Calculated properties

crystal & symmetry & system & theory & remark & result & experimental value \\
\hline
Nb1 Rh1 & P4/mmm, #123 & - & r²SCAN & - & electronic DOS in a window of about ±0.4 eV centered on the Fermi energy 0.812 states/eV per atom & - \\
B2 Ba2 Co1 O6 & C2/m, #12 & (100) face, 12.5 Å film & TASK & not the ground state & calculated band-gap energy 0.99 eV & - \\
Nb1 S4 W1 & P-6m2, #187 & - & r2SCAN+D3(BJ) & - & electronic DOS in a window of about ±0.4 eV centered on the Fermi energy 0.367 states/eV per atom & - \\
Fe2 Mn1 Ni3 & C2/m, #12 & (100) face, 14.9 Å film & PET-OMat-S (machine-learned potential) & - & surface energy σ 2.41 J m-2 & - \\
Ca1 O2 & Pna2₁, #33 & (100) face, 14.0 Å film & PBEsol+D3(BJ) & doubtful: it includes the strain energy of another functional's geometry & surface energy σ 1.62 J m-2 & - \\
Mo13 Nb3 & Amm2, #38 & - & HSE06 & - & electronic DOS in a window of about ±0.4 eV centered on the Fermi energy 0.417 states/eV per atom & - \\
As1 Mn1 Nb1 & P-62m, #189 & (10-10) face, 22.3 Å film & PBEsol & not the ground state; doubtful & calculated band-gap energy 0.00 eV & - \\
Ti2Cu3Al & Cmmm & (010) surface, 6.3 Å film & PBEsol & - & electronic DOS in a window of about ±0.2 eV centered on the Fermi energy 1.036 states/eV per atom; spin polarisation of the electronic states near the Fermi level 5.01 %; maximum local spin moment 0.309 μ_B & - \\
In2 Ru1 Y6 & P31m, #157 & substitutional tin on the indium site (SnIn), 1 in 6 & r2SCAN+SOC & doubtful: it includes the strain energy of another functional's geometry & energy of substitution -0.91 eV & - \\
Cd1 Cu2 Ge1 Te4 & I-42m, #121 & substitutional chromium on the copper site (CrCu), 1 in 8 & MS0 & doubtful: the moment doesn't fit the electron count, so bands are partly filled on this k-mesh & net μ_spin per cell 4.63 μ_B; maximum local spin moment 3.965 μ_B & - \\
Au2 Pd1 Sn4 & C2/m, #12 & (110) face, 11.7 Å film & HSE06 & - & workfunction 4.32 eV & - \\
Hf1 Pt1 S3 Se1 & Pm, #6 & two-dimensional crystal, 2 layers & GLLB-SC & - & effective mass of electrons 0.40 m₀ & - \\
Mg6Si2N & Fm-3m & Sn substituting for Mg, 1 in 48 & r²SCAN & doubtful & energy of substitution 1.08 eV & - \\
RbClF & I4/mmm & neutral F interstitial, 30-atom cell & SOGGA & - & net μ_spin per cell 0.999 μ_B; maximum local spin moment 0.394 μ_B & - \\
Ag3 Ca4 Rh1 & R-3m, #166 & - & PBEsol & without LO-TO splitting & top zone-centre optical mode 210 1/cm & - \\
Al1 In1 N6 Sc4 & P2/m, #10 & - & r²SCAN & - & length of lattice vector a 5.491 angstrom; lattice constant b 3.168 angstrom; cell length c 7.657 angstrom & - \\
Co1 In1 Ni1 Sb1 & P2₁, #4 & (100) face, 14.6 Å film & HSE12s & doubtful: it includes the strain energy of another functional's geometry & surface energy σ 0.60 J m-2 & - \\
Zr5C2N3 & I4/mmm & - & HSE06 & - & electronic DOS in a window of about ±0.4 eV centered on the Fermi energy 0.224 states/eV per atom & - \\
C2 Ga1 In1 Nb4 & P-6m2, #187 & neutral interstitial niobium (Nbᵢ), 32-atom cell, from the pure elements & PBEsol & - & energy of formation 1.97 eV & - \\
CsAgBiCl6 & C2 & (100) surface, 10.7 Å film & r2SCAN+rVV10 & - & calculated band-gap energy 0.00 eV & - \\
ordered Rb₂Se₀.₅Te₀.₅ & R-3m, #166 & (11-20) face, 5.8 Å film & HSE06 & - & surface energy σ 0.18 J m-2 & - \\
Se2 Te2 Ti1 Zr1 & - & substitutional phosphorus on the tellurium site (PTe) (site 4 of 4) in a sheet, 1 in 12 & AM05 & - & workfunction 5.22 eV & - \\
InGaAlN3 & Cc & Hg substituting for In, 1 in 6 & HSE06 & doubtful & calculated E_LUMO − E_HOMO 0.802 eV & - \\
Au1 Ni1 Sb1 & F-43m, #216 & (110) face, 6.4 Å film & PBEsol & - & surface energy σ 1.03 J m-2 & - \\
Nb2W & I4/mmm & (001) surface, 14.6 Å film & r2SCAN+SOC & - & workfunction 3.85 eV & - \\
Hg2 S1 Se2 Zn1 & Cmc2₁, #36 & - & N12 & - & G_Hill 19.44 GPa; Young's modulus (Voigt–Reuss–Hill average) 52.12 GPa; maximum zone-centre phonon frequency ω_max of the modelled cell 300.3 1/cm; ν_VRH 0.340; vL (polycrystal) 3.366 km s⁻¹; shear sound speed (polycrystalline) 1.656 km s⁻¹ & - \\
B2 TiRu & - & - & LDA & - & calculated band-gap energy 0.00 eV & band gap = 0 eV (B2, a metal, no gap) \\
I1 Nb3 Se12 & P4/mnc, #128 & - & PBEsol & - & G_Hill 7.22 GPa; Young's modulus (Voigt–Reuss–Hill average) 19.55 GPa; elastic tensor component C11 31.37 GPa; elastic tensor component C12 12.03 GPa; elastic tensor component C13 7.34 GPa; elastic tensor component C33 105.2 GPa & - \\
Sn1 Te8 Zr3 & P6₃mc, #186 & neutral interstitial tin (Snᵢ), 24-atom cell, from the pure elements & rMS-RPBEl & doubtful: it includes the strain energy of another functional's geometry & energy of formation -1.08 eV & - \\
Hf1 S4 Se4 Sn3 & Cm, #8 & two-dimensional crystal, 1 layer & HSEsol+SOC & - & ionization energy 6.70 eV & - \\
InAl2P2Sb & I-4m2 & (100) surface, 6.2 Å film & LAK & doubtful: it includes the strain energy of another functional's geometry & surface energy σ 0.81 J m-2 & - \\
Pt3 Se4 Te2 & - & neutral platinum vacancy (VPt) (next to 3 Se and 3 Te) in a sheet, 27-atom cell, from the pure elements & PBEsol & - & energy of formation 2.66 eV & - \\